Computed values

| Formula | Symmetry | System | Theory | Result |
|---|---|---|---|---|
| tetragonal YIrAl₄Si₂ | P4/mmm, no. 123 | Pd-on-Ir substitution, 1 in 4 | PBEsol | density of states within about 0.4 eV of the Fermi level 0.328 states/eV per atom |
| CoAl3 | P-1 | - | PBEsol | density of states within about 0.4 eV of the Fermi level 0.279 states/eV per atom |
| trigonal W₃VS₇Te | P3m1, no. 156 | Ga-on-W substitution (site 1 of 3), 1 in 12 | r²SCAN+D3(BJ) | density of states within about 0.4 eV of the Fermi level 0.205 states/eV per atom; spin polarisation near the Fermi level -14.71 %; net spin moment of the cell 3.947 μB; largest spin moment on one atom 1.044 μB |
| tetragonal NaAlSi | P4/nmm, no. 129 | neutral Al-on-Na antisite, 24-atom cell | LDA | density of states within about 0.4 eV of the Fermi level 0.213 states/eV per atom |
| hexagonal LaAuAs | P6₃/mmc, no. 194 | Pt-on-Au substitution, 1 in 8 | r²SCAN | density of states within about 0.4 eV of the Fermi level 0.610 states/eV per atom |
| Ti5Zn2Ga5 | C2/m | Ta substituting for Ti (next to 6 Ga, 2 Ti and 4 Zn), 20% Ta | PBEsol | density of states within about 0.4 eV of the Fermi level 0.570 states/eV per atom |
| cubic BaPdP | P2₁3, no. 198 | neutral C interstitial, 24-atom cell | PBEsol | density of states within about 0.4 eV of the Fermi level 0.435 states/eV per atom |
| monoclinic TaIrSi | P2₁/m, no. 11 | Ga-on-Si substitution (next to 5 Ir and 4 Ta), 1 in 12 | PBEsol | density of states within about 0.4 eV of the Fermi level 0.418 states/eV per atom |
| cubic ZrMn₄In | F4̄3m, no. 216 | Sc-on-Zr substitution, 1 in 4 | PBEsol | density of states within about 0.4 eV of the Fermi level 1.308 states/eV per atom; spin polarisation near the Fermi level 21.33 %; net spin moment of the cell 6.522 μB; largest spin moment on one atom 0.822 μB |
| trigonal Zr₆PdBi₂ | P31m, no. 157 | - | HSE06 | density of states within about 0.4 eV of the Fermi level 0.525 states/eV per atom |
| tetragonal CaNiSi₃ | I4mm, no. 107 | - | HSE06 | density of states within about 0.4 eV of the Fermi level 0.232 states/eV per atom |
| tetragonal HfTa₂Si₂ | P4/mbm, no. 127 | - | SCAN+rVV10 | density of states within about 0.4 eV of the Fermi level 0.263 states/eV per atom |
| orthorhombic Ti₂MoC₃ | Pnma, no. 62 | Hf-on-Ti substitution (site 1 of 2), 1 in 16 | r²SCAN | density of states within about 0.4 eV of the Fermi level 0.316 states/eV per atom |
| hexagonal Al₃N₂As | P6₃mc, no. 186 | Zn-on-Al substitution (next to 4 N), 1 in 24 | LDA | density of states within about 0.4 eV of the Fermi level 0.094 states/eV per atom |
| Co2AlGe | Fm-3m | - | HSEsol | density of states within about 0.4 eV of the Fermi level 0.227 states/eV per atom; spin polarisation near the Fermi level 8.01 %; largest spin moment on one atom 0.995 μB |
| Pt2Se3Te | P2/m | Br substituting for Te, 1 in 4 | MS-PBEl | density of states within about 0.4 eV of the Fermi level 0.326 states/eV per atom |